First-principles data

Compound; Symmetry; Theory; Result; measured
orthorhombic barium zirconium selenide; Cmmm; PBEsol; minimum optical phonon frequency ω_min at the Γ point (imaginary modes negative) -39.82 cm⁻¹; -
tetragonal ordered In0.6Al0.4N; I-4m2; HSE06; calculated VBM–CBM gap 1.54 eV; In0.6Al0.4N (alloy, P63mc): optical gap = 2.3 eV (film, 298 K, apparent gap, high residual carrier concentration, optical transmittance)